Simulation summary

monoclinic PbMg2HgTe4 (P2/m, monoclinic) was studied in HSE06, where its ΔH_f equals -0.6 eV per atom.

tetragonal TiAu4 (I4/mmm, tetragonal) was studied in PET-OMAD-S (machine-learned potential), where its ΔH_f equals -0.1 eV per atom.

SrMgAgZn (R3m) was studied in PBEsol, where its orientation-averaged ρλ product equals 13.46 10⁻¹⁶ Ω m², its in-plane ρ_0 × λ (⊥ c) equals 12.04 10⁻¹⁶ Ω m², its ρλ figure of merit for c-axis transport equals 17.64 10⁻¹⁶ Ω m², its VRH Poisson's ratio equals 0.290, its isotropic aggregate V_P equals 3.556 km s⁻¹ and its transverse elastic wave velocity in the polycrystal equals 1.935 km s⁻¹.

Within r2SCAN, tetragonal Ta2WAl (P4/mmm, tetragonal) is found to have a resistivity ρ at 300 K of 24 uOhm cm.